[r²SCAN+rVV10] Ni_4 on single-layer MoTe2, most stable three-dimensional or standing geometry (remark: an atom lies within the surface): minimum Ni-Ni interatomic distance in the cluster = 2.26 Å, minimum distance to surface Te atoms = 2.34 Å, Bader charge transfer from the cluster to the support (positive when the cluster loses electrons) = -0.65 e, Hirshfeld-partitioned net spin moment on the supported cluster = 0.0 μB, E_adh, frozen free-cluster reference (positive = bound) = 8.25 eV